Calculated properties

According to r²SCAN, EuAl₃AmO₇ (Cmm2) has a number of electrons in occupied 5d states per Eu atom of 0.9, an occupied Eu 5d band centre relative to EF of -5.20 eV, a number of electrons in occupied 4f states per Eu atom of 6.7, an occupied Eu 4f band centre relative to EF of -0.50 eV, a number of electrons in occupied 3p states per Al atom of 0.7 and an occupied Al 3p band centre relative to EF of -6.15 eV.

At the r²SCAN+rVV10 level, selenium tetrafluoride (SeF₄) (P2₁2₁2₁) shows a shear elastic modulus of 3.8 GPa, a Young's modulus E of 10.5 GPa, a Poisson ratio (ν) of 0.37, a calculated density of 3.54 g cm⁻³, a bulk modulus under hydrostatic loading of 12.4 GPa and a universal anisotropy index (5G_V/GR + KV/KR − 6) of 3.4.

According to r²SCAN, Ba₅Pt₂GaO₁₁ (Pnma) has an average volume per atom of 16.3 Å^3/atom.

At the r²SCAN level, MgFeRh2C (P4/mmm) shows a Fermi-level DOS projected onto Fe 3d orbitals (per eV per Fe atom) of 1.74, a Fermi-level DOS projected onto Rh 4d orbitals (per eV per Rh atom) of 0.98 and a Fermi-level DOS projected onto C 2p orbitals (per eV per C atom) of 0.19.

At the r²SCAN level, YCrAs₃ (Pmc2₁) shows an average volume per atom of 19.4 Å^3/atom.

At the r²SCAN level, Sr₂Zn₂Ga₃ (C2/m) shows a ρλ along the worst axis of 41.9 ×10⁻¹⁶ Ω m².

At the r²SCAN level, Y₃AlVS₇ (P6₃) shows an E_above_hull of 0.0 meV/atom, a cohesive energy of 5.45 eV/atom and a calculated density of 3.82 g cm⁻³.

At the r²SCAN+U+rVV10 level, Rb₃Mn₂Br₂Cl₅ (I4/mmm) shows a magnetic moment per atom of 0.00 μB per atom.